Y3Rh7Pd2 (R-3m); r²SCAN; ω_p 3.46 eV; rms band velocity at the Fermi level 3.27 ×10⁵ m/s; ρ·λ 14.5 ×10⁻¹⁶ Ω m²; min. plasma freq. 2.73 eV; ħω_p (max) 3.78 eV; best-axis ρλ 13.0 ×10⁻¹⁶ Ω m²
ZrTiRh2 (P4/mmm); r²SCAN; ω_p 4.68 eV; rms band velocity at the Fermi level 3.86 ×10⁵ m/s; ρ·λ 10.1 ×10⁻¹⁶ Ω m²; min. plasma freq. 4.59 eV; ħω_p (max) 4.72 eV; best-axis ρλ 9.38 ×10⁻¹⁶ Ω m²
HfZr3C2Te2 (P3m1); r²SCAN; ω_p 3.32 eV; rms band velocity at the Fermi level 6.27 ×10⁵ m/s; ρ·λ 28.8 ×10⁻¹⁶ Ω m²; min. plasma freq. 2.91 eV; ħω_p (max) 3.51 eV; best-axis ρλ 25.3 ×10⁻¹⁶ Ω m²
UTaB4 (P6/mmm); r²SCAN; ω_p 3.57 eV; rms band velocity at the Fermi level 3.78 ×10⁵ m/s; ρ·λ 17.0 ×10⁻¹⁶ Ω m²; min. plasma freq. 2.50 eV; ħω_p (max) 4.00 eV; best-axis ρλ 13.5 ×10⁻¹⁶ Ω m²